Formula & Space group & System & Functional & Result \\
\hline
Na₃BS₃ & C2/c & phosphorus at the sulfur position (site 2 of 2), 1 in 12 & DFT-HSE06 & computed largest energy gap near the Fermi level 1.789 eV; computed energy separation between the highest filled and lowest empty states 1.789 eV; net spin magnetization integrated over the cell 1 Bohr magnetons; max. atomic spin moment m_s 0.267 Bohr magnetons \\
Ti4Ru & R-3m & (10-10) surface, 8.9 Å film & DFT-HSE06 & WF 3.37 eV \\